First-principles data

Hf on the Ta site (11-fold site) in TaRuB [Pmma, No. 51] (1 of 12 replaced) was studied in r2SCAN+SOC, where its ΔE_sub equals -0.83 eV.

Ag on the Mg site in MgLaCuZn [F-43m, No. 216] (1 of 8 replaced) was studied in SevenNet-l3i5 (machine-learned potential), where its ΔE_sub equals 0.25 eV.

La on the Ca site in Ca2ScRh7P3 [I-4m2, No. 119] (1 of 4 replaced) was studied in MS-B86bl (remark: doubtful: it includes the strain energy of another functional's geometry), where its ΔE_sub equals -1.08 eV.

I substituting for Te (site 1 of 5) in CdHg5SeTe5 [P1] (1 in 10) was studied in r2SCAN+D4 (remark: doubtful: it includes the strain energy of another functional's geometry), where its ΔE_sub equals -0.12 eV.

Within HSE06 hybrid DFT, I on the S site (3-fold site) in AgPbAsS3 [P2_1/c, No. 14] (1 of 12 replaced) (remark: doubtful: it includes the strain energy of another functional's geometry) is found to have a ΔE_sub of 0.74 eV.

Within PET-OMat-S (machine-learned potential), Sn on the As site in Cs2Al2As2O9 [P-1, No. 2] (1 of 8 replaced) is found to have a ΔE_sub of 1.67 eV.

Within r2SCAN meta-GGA, Ni on the Pd site in LaPdAl11 [C2/m, No. 12] (1 of 4 replaced) is found to have a ΔE_sub of 0.63 eV.

Ta substituting for Sc in ScAl2 [P63/mmc] (1 in 12) was studied in DFT-LDA (remark: doubtful: it includes the strain energy of another functional's geometry), where its ΔE_sub equals 1.02 eV.